Calculated properties

Crystal, Space group, System, Theory, Remark, Result
Nb-doped polar orthorhombic (Pca2_1) ZrO2 with Nb on 12.5% of the cation sites and compensating vacancies on 3.12% of the cation sites, -, "unstressed, disorder represented by a single Zr27Nb4O64 quasirandom cell", LDA, not checked against measurements, polycrystalline bulk modulus in the Hill approximation 203 GPa; shear modulus (Voigt–Reuss–Hill average) 101 GPa
a Si dangling bond (backed by three N) with added H near the interface of SiO2 on Si3N4, -, 2.0 Å into the amorphous Si3N4 from interface 1, r²SCAN, one site in one model; this method missed its lab check, "r(Si-H) at charge 0 1.469 angstrom; harmonic Si-H stretching-mode wavenumber (q = 0) 2293 cm^-1; anharmonic Si–H stretching frequency, charge state 0 2226 cm^-1; harmonic Si-D stretch wavenumber at charge state 0 1650 cm^-1; anharmonic Si-deuterium stretching vibrational frequency in the 0 charge state 1615 cm^-1"
SiHOC(CH3)(CHC(CH3)(O)) adsorbed on Si-terminated CoSi2(111), -, -, r2SCAN+rVV10//rev-vdW-DF2, the same calculation in rev-vdW-DF2 missed its lab check, "E_form using CH4, H2O, SiH4 and H2 gases as references 3.48 eV"
InGaZnO4, P2/m, "F interstitial complexed with a H interstitial, Ga and Zn ordered in rows, charge 0, C1 symmetry, local vibrational mode: the 3rd highest of 6, a bend or wag of H across its bond to O", r²SCAN, -, "ω_harm 820 cm^-1; harmonic mode frequency ω (84-site supercell, Brillouin zone sampled at one point) 830 cm^-1; harmonic frequency ω with an O atom 2.31 Å away from the defect's F labeled as ¹⁸O instead of ¹⁶O 820 cm^-1"
MoF on I-precovered Mo(110) (6.2 I/nm²), -, supercell area of 1.12 nm², optB88-vdW//rev-vdW-DF2, the same calculation in rev-vdW-DF2 missed its lab check on clean surfaces, "formation energy relative to Mo(s), HF(g) and H2(g) 0.10 eV; weakening of adsorption relative to the clean surface (positive if weaker) 0.60 eV"
S-site Sn in free-standing 2H-WS2 single layer, -, -, HSE, such values missed their lab check, E(+1/0) - E_VBM 0.36 eV; E_CBM - E(+1/0) 2.01 eV; ε(+1/0) − E_vac -5.76 eV; E(0/−1) - E_VBM 1.59 eV; E_CBM - E(0/−1) 0.77 eV; ε(0/-1) − E_vac -4.52 eV
"HfO2 (polar orthorhombic, No. 29) doped with Y on 12.5% of cation sites and F on 6.25% of anion sites", -, "unstressed, disorder represented by a single Hf28Y4O60F4 quasirandom cell", r²SCAN, not checked against measurements, orientationally averaged ε∞ 4.49
"aqueous conversion of [WO(O2)2(H2O)2] (distorted pentagonal bipyramidal, singlet, ligand bound by 4 O) to [WO(O2)2(H2O)] (pentagonal pyramidal, singlet, ligand bound by 4 O)", -, "balanced by liquid water; ligand, in any protonation state: peroxide", LC-ωPBE-D3(BJ)/SMD//B3LYP-D4 with no outer waters, not checked against measurements, standard ΔG at 25 °C 10.7 kJ/mol
Y-doped anatase TiO2 with 2 Y substituting for Ti and 1 oxygen vacancy per 8 formula units, -, "lowest in energy of the arrangements tried, relaxed to σij = 0, P1 space group, ideal anatase frame with a ≤ b, one domain, fixed-strain response at 0 K", r2SCAN+rVV10 with PBEsol's Born charges and ε∞, this method missed its lab check; the anatase cell is probably only metastable; the anatase cell is partly reconstructed, lowest principal static k-value 15.2; principal static dielectric constant ε2 (ε1 ≤ ε2 ≤ ε3) 22.1; maximum static dielectric eigenvalue ε_max 25.3
otherwise H-passivated (111) surface of Si, -, "band of the symmetric Si-H stretch of SiH3 bonded to Si (one mode per cell) at the reacting site after the step SiH4(g) → SiH3* + H* (at two neighbouring top atoms (bare Si and bare Si)), 1.2 nm² surface cell", GGA-PBEsol, "not checked against measurements; the product may have lower forms; rough, from few k-points", in-plane IR intensity per cell (x + y) 0.4 km/mol
monoclinic HfO2, P2_1/c, "F on the O site complexed with a H interstitial, 3-fold Hf-coordinated O site, mean distance 2.08 Å, total magnetic moment 1 μB for q = -1 and 0 μB for q = -2, metastable configuration for q = -2", DD-r2SCAN, "one charge is never the lowest (negative U); from an extrapolated curve; such barriers missed their lab check, and real ones can be far lower", "Marcus-theory energy barrier to electron capture, initial charge -1 0.08 eV"
"titanium-doped HfO2, antipolar orthorhombic phase (Pbca), dopant concentration 25% of cation sites", -, "unstressed, disorder represented by a single Hf24Ti8O64 quasirandom cell", LDA, not checked against measurements, minimum pseudocubic lattice parameter 4.872 angstrom; intermediate-length cell edge in the pseudocubic setting 4.938 angstrom; length of the longest pseudocubic cell edge 5.112 angstrom
amorphous Al2O3 on β-Ga2O3(-201), -, O atom (bonded to 3 Al at 1.75 to 1.87 Å; 3.0 Å from the defect's centre; 3.4 Å into the amorphous Al2O3 from the interface) at an O vacancy (charge +2; 5.4 Å into the amorphous Al2O3 from the interface) in a stack, PBEsol ΔSCF on HSE06 geometries, atoms' shifts narrowly missed their lab check; one small model of the interface; the glass has partly ordered; includes a wider rearrangement of the stack; atoms move off their sites, ΔEB(O 1s) relative to the same atom in the defect-free system 0.97 eV; initial-state component of the O 1s CLS vs. the same atom in the defect-free cell 0.93 eV; core-hole screening contribution to the O 1s shift with respect to the same atom in the absence of the defect 0.04 eV
antipolar orthorhombic (Pbca) HfO2 with Ca on 3.12% of the cation sites and compensating vacancies on 1.56% of the O sites, -, "clamped to the polar phase's (111) plane at +1% biaxial strain, in its own lowest orientation, one quasi-random Hf31CaO63 cell", LDA, not checked against measurements, minimum pseudocubic lattice parameter 4.987 angstrom; intermediate-length cell edge in the pseudocubic setting 5.037 angstrom; length of the longest pseudocubic cell edge 5.208 angstrom
"Cu (111), bare", -, "reaction Ta(NMe2)5 → C10H29N5Ta* + H* (by C-H scission; Ta(NMe2)5 = pentakis(dimethylamido)tantalum), surface cell area 0.88 nm²", r2SCAN+rVV10, this method missed its lab check on barriers; crowded by its periodic images, "ETS − EIS, with the adsorbed state as initial state (IS) 0.67 eV; transition-state energy relative to the separated reactants -0.65 eV"
Si-site C near the boundary between SiO2 and polar-face 4H-SiC, -, "3.8 Å from the SiO2/4H-SiC(000-1) interface (C face, interface 2), on the SiC side, site bonded to 4 C", HSE, one site in one model; its depth differs with its charge, "net spin magnetic moment in charge state +1 1 μB; C–C bond length, the shortest bond of the C atom, in charge state +1 1.524 angstrom; IAO charge of the C atom, charge state +1 -0.74 e; largest Hirshfeld atomic magnetic moment, on C, in charge state +1 0.53 μB"
rutile TiO2 with 2 In for Ti and 1 O vacancy in 8 formula units, -, "lowest arrangement found, stress-free, space group Imm2", DD-PBE0 on r2SCAN+rVV10 geometries, not checked against measurements, computed band gap Eg 3.89 eV
hexagonal La2O3, P-3m1, "N on O's site next to a vacancy of La, charge +1, spin 1/2, on the O site with 4 La at a mean 2.39 Å, about C1 symmetry, nucleus: La with 7 O at 2.30 to 2.78 Å, 3.73 Å from the atom with the most spin", HSE, the isotropic part lacks core polarization, eigenvalue of the ¹³⁹La hyperfine interaction tensor with the smallest absolute value 16.4 MHz; middle eigenvalue of the ¹³⁹La hyperfine interaction tensor (ordered by absolute value) 16.8 MHz; principal ¹³⁹La hyperfine coupling of largest magnitude 23.9 MHz
Pd, Fm-3m, "C interstitial, ground-state site, C–Pd coordination number 6, carbon uptake from CH4 with H2 evolution", r²SCAN, "this method missed its lab check on heats of solution; run without spin, though r2SCAN would give the crystal moments", energy of solution ΔE_sol (ZPE not included) 1.73 eV; E_sol (with ZPE) 1.16 eV
wurtzite-structure ZnO with 50% of its cation sites occupied by Ca, -, "unstressed, disorder represented by a single Zn24Ca24O48 quasirandom cell", r2SCAN+rVV10, -, crystal volume per cation-sublattice site 27.82 Å^3; c/a axial ratio 1.371; ⟨u⟩ 0.4370
interstitial O at the coincidence interface of Pnma NiSi(010) with Ta-terminated WC-type TaN(0001), -, "one solute atom per 1.42 nm², matched at 5:19 surface cells, rotated by 7.4°, TaN strained by 3.5% and -3%", GGA-PBEsol, "the same calculation in r2SCAN missed its lab check; an idealized interface, with no sites tried inside the TaN; the conductor would break within itself first", "Rice-Wang embrittlement energy per solute atom, signed negative for embrittlers and positive for cohesion enhancers, solute ending up on the TaN fracture surface -2.43 eV"
"monoclinic (P21/c) ZrO2 with Al on 3.12% of the cation sites, Sc on 3.12% of the cation sites and compensating vacancies on 1.56% of the O sites", -, "stress-free, one quasi-random Zr30AlScO63 cell", r2SCAN+rVV10, -, CN_eff(Al) 4.9; average first-shell bond length of Al 1.906 angstrom; CN_eff(Zr) 6.7; average first-shell bond length of Zr 2.138 angstrom; CN_eff(Sc) 6.5; average first-shell bond length of Sc 2.156 angstrom
a-InGaO (In:Ga = 1:2), -, "Ga atom (bonded to 4 O; 3.74 Å from the defect) at an O vacancy (charge +2; the missing O was bonded to 4 In; nearest metals In at 2.0 Å, In at 2.2 Å, In at 2.5 Å, Ga at 3.2 Å and In at 3.5 Å)", LAK on r2SCAN geometries, such values missed their lab check; a learned potential made the glass; includes a lasting rearrangement of the glass, ⁷¹Ga quadrupole coupling constant (C_Q) 17.1 MHz
gas-phase reaction TiCp2(OiPr)2 → TiCp2(OH)(OiPr) + propene, -, -, transition-state theory on r2SCAN-D4//PBE0-D3(BJ), not checked against measurements, log10 of the high-pressure-limit rate constant in s⁻¹ at 200 °C -13.5; log10 of the high-pressure-limit rate constant in s⁻¹ at 300 °C -8.8; log10 of the high-pressure-limit rate constant in s⁻¹ at 400 °C -5.4